First-principles data

[r²SCAN] Ba2Zn2ClF7 (space group P21/m), (100) surface: VBM depth below vacuum = 6.9 eV
[r²SCAN] (1 0 2)-oriented Sn2TlBr5 surface (space group I4/mcm, #140): VBM depth below vacuum = 6.5 eV
[r2SCAN+rVV10] In2AsP (space group P-4m2), (112) surface: VBM depth below vacuum = 5.2 eV
[r2SCAN+rVV10] TlAg3In2S6 (space group C222), (001) surface: VBM depth below vacuum = 5.1 eV
[r²SCAN] (0 1 0)-oriented Ga12Zn5O2N14 surface (space group Imm2, #44): VBM depth below vacuum = 4.7 eV
[r²SCAN] CsSnBi (space group Cmc21), (110) surface: VBM depth below vacuum = 2.8 eV
[r²SCAN] (1 0 1)-oriented Al2ZnSiN4 surface (space group P21, #4): VBM depth below vacuum = 5.3 eV
[r²SCAN] (1 0 1)-oriented anatase HfO2 surface: VBM depth below vacuum = 7.5 eV
[r2SCAN+rVV10] NbTeI3 (space group P2/c), (010) surface: VBM depth below vacuum = 5.3 eV
[r²SCAN] (1 1 -1)-oriented MoRb3N3 surface (space group C2/m, #12): VBM depth below vacuum = 2.1 eV
[r2SCAN+rVV10] (0001)-oriented InSiTe3 surface (space group R-3, #148): VBM depth below vacuum = 5.5 eV
[r2SCAN+rVV10] BaBe2As2 (space group I4/mmm), (103) surface: VBM depth below vacuum = 3.8 eV
[r²SCAN] (0 1 0)-oriented InSi2P surface (space group Pmn21, #31): VBM depth below vacuum = 4.8 eV
[r2SCAN+rVV10] (1 0 0)-oriented TeSe2 surface (space group C2, #5): VBM depth below vacuum = 5.3 eV
[r²SCAN] BaLa2Hf(BO3)4 (space group P-1), (01-1) surface: VBM depth below vacuum = 6.1 eV
[r²SCAN] (0001)-oriented LaBa2As2I surface (space group P-3m1, #164): VBM depth below vacuum = 4.6 eV
[r²SCAN] (11-20)-oriented VThN3 surface (space group R3c, #161): VBM depth below vacuum = 5.1 eV
[r²SCAN] (1 1 1)-oriented GaIn2LiF6 surface (space group Fm-3m, #225): VBM depth below vacuum = 5.2 eV
[r²SCAN] PbLa2S4 (space group I-42d), (100) surface: VBM depth below vacuum = 5.0 eV
[r2SCAN+rVV10] (0 0 1)-oriented DySBr surface (space group Pmmn, #59) (remark: 4f levels left out): VBM depth below vacuum = 7.1 eV
[r²SCAN] TlAuS (space group Cmce), (001) surface: VBM depth below vacuum = 3.9 eV
[r²SCAN] (0 0 1)-oriented Lu3B5O12 surface (space group Pmna, #53): VBM depth below vacuum = 6.0 eV
[r²SCAN] wurtzite GaN (space group P63mc), (10-10) surface: VBM depth below vacuum = 5.9 eV [expt.: GaN (P63mc): ionisation energy 7.5 eV (p-type; sum of electron affinity and band gap)]
[r²SCAN] Ag2ZnI4 (space group I-4), (001) surface: VBM depth below vacuum = 6.3 eV